Simulation summary

Calculations on LaSc3Al4O12 [#229] with GGA-PBEsol (remark: doubtful: the cell and its end members may not have kept one structure) yield an energy of mixing from LaAlO3 and ScAlO3 in the Pm-3m structure of 8.369 meV/atom.